First-principles data

bare Ir(111), band of the C-H stretch of CH bonded to two C and Pt (2 modes per cell) at the reacting site after the step Pt(MeCp)Me3 → Pt(MeCp)Me2* + Me*, 1.0 nm² cell
functional: r2SCAN+rVV10
remark: such values missed their lab check in r2SCAN+rVV10; other bonds also changed, which the equation doesn't show; the product may have lower forms
harmonic wavenumber (intensity-weighted mean): 3187 cm-1
anharmonic wavenumber (Morse estimate): 3060 cm-1
harmonic wavenumber with D in place of H: 2355 cm-1